Computed values

| crystal | case | method | mean length of its Si-Si bonds to the surface (before the kick) [Å] | Si-O bond length within the group (before the kick) [Å] | O-H bond length within the group (before the kick) [Å] | total Bader charge of the group before recoil [e] |
|---|---|---|---|---|---|---|
| Si(100)-(2×1), with one OH and one H on each dimer, and every OH on the same side of the row | recoil ejection of Si(OH) from the surface, whole Si(OH) group kicked along the outward surface normal, 3 Si–Si bonds to the surface, group's Si atom 2.04 Å below the topmost atom, 1.18 nm² cell, 0 K | r2SCAN meta-GGA | 2.38 | 1.67 | 0.96 | 0.08 |